{"compound": "baddeleyite (ZrO2)", "system": "Sc_Zr–Cl_O, lowest-energy configuration for each charge state", "method": "hybrid DFT (HSE06)", "remark": "the supercell may bias an open shell's anisotropy; unreliable, as a carrier is only weakly bound; not checked against measurements", "change in formation energy per unit tensile biaxial strain in the (001) plane for charge state -1 with the Fermi level at the valence band maximum [meV/%]": -233, "slope of defect formation energy vs. tensile strain, uniaxial stress along [100], charge -1, Fermi level at the valence band edge [meV/%]": -68}
{"compound": "(111) surface of CoSi2, terminated by a Si-Co-Si trilayer and initially bare, after adsorbing 8.2 I per square nanometre", "system": "removal of one surface atom as Co(g), periodic surface cell, 1.10 nm² in area", "method": "rev-vdW-DF2//r2SCAN+rVV10", "remark": "not checked against measurements; an upper bound", "lowest removal energy found among the sites, with any ligands supplied by the surface [eV]": 6.77}
{"compound": "TS of the protolysis TiI4(g) + PH3(g) → Ti(PH2)I3(g) + HI(g)", "system": "singlet reaction channel", "method": "ωB97X-D3(BJ)", "modulus of the imaginary frequency ω‡ [cm⁻¹]": 631, "I–P distance for the extra bond between the two reactants [Å]": 3.13, "Mayer bond order (MBO) of the additional I–P bond linking the reactants": 0.13, "Hirshfeld fragment charge (first reactant) [e]": -0.02}
{"compound": "bare wurtzite ZnO(10-10)", "system": "ordered monolayer of the phosphonic acid C6H2F5O3P (R-PO(OH)2 → RPO3H* + H*, R = pentafluorophenyl, H* on a surface anion)", "method": "BEEF-vdW on rev-vdW-DF2 geometries", "remark": "not checked against measurements; a small difference, which magnifies errors; at one density or more, protons moved, so the layer isn't quite the equation's product", "energy change per molecule added on taking the packing density from 2.39 to 2.98 per nm² (negative if energy is released) [eV]": -3.2, "energy change per molecule added on taking the packing density from 2.98 to 3.98 per nm² (negative if energy is released) [eV]": -1.1}
{"compound": "CH3-terminated amorphous SiO2 (4.1 Si-CH3 nm⁻²)", "system": "C atom (in a molecule with no bond to the surface; bonded to 3 H and C; 1.5 Å above the adsorbate-free surface's top heavy atom) of intact adsorbed (3-aminopropyl)triethoxysilane, surface coverage 0.69 nm⁻²", "method": "r2SCAN ΔSCF on r2SCAN+rVV10 geometries", "remark": "not checked against measurements; one small patch, and a learned potential made the glass", "core-level C 1s binding-energy shift (relative to C bonded to 3 H and C in gaseous APTES) [eV]": -0.71, "initial-state part of the C 1s shift (relative to C bonded to 3 H and C in gaseous APTES) [eV]": -0.08}
{"compound": "amorphous InGaZnO_x (In/Ga/Zn molar ratio 2/1/1)", "system": "In atom (bonded to 6 O; to 7 O without the defect; 2.25 Å from the defect) at an O vacancy holding one H (charge +1; as H on metal; the missing O was bonded to 3 In and 1 Zn; nearest metals In at 2.0 Å, Zn at 2.0 Å, In at 2.3 Å, In at 2.4 Å and Ga at 3.2 Å)", "method": "LAK on r2SCAN geometries", "remark": "such values missed their lab check, which had only other elements; a learned potential made the glass", "¹¹⁵In nuclear quadrupole coupling constant (C_Q) [MHz]": 209}
{"compound": "SiBrI3 adsorbed on Si-terminated ZrSi2(021) (axes c < a < b)", "method": "detailed balance with unit sticking on r2SCAN+rVV10//rev-vdW-DF2", "remark": "the same calculation in rev-vdW-DF2 missed its lab check on binding energies; an adsorbed state has a lower form, perhaps behind a barrier; some starts fell apart, so it may be short-lived", "lg(k_des/s⁻¹) at T = 200 °C": 9.7, "lg(k_des/s⁻¹) at T = 300 °C": 10.9, "lg(k_des/s⁻¹) at T = 400 °C": 11.6}
{"compound": "reaction of H3O⁺(aq) with the ZrO2 model cluster Zr(OH)3-OZr(OH)3 that hydrolyzes the Zr–O bond", "system": "no extra explicit H2O, [etchant] = 1 M, hydrolytic pathway", "method": "LC-ωPBE-D3(BJ)/SMD//B3LYP-D4", "remark": "this method missed its lab check; the metal has fewer neighbors than in many solids, so may react far more easily than its film; the metal may hold too few waters; with so few waters the barrier may be far off; ωB97M-V's barriers on metals are below measured ones; forms with a further bridge, which can be much lower, were left out", "Gibbs free energy barrier at 25 °C (largest rise from the reactants or any preceding minimum) [kJ/mol]": 57.7, "log10 of the Eyring rate constant per bond (s⁻¹) at 25 °C and 1 M etchant": 2.7}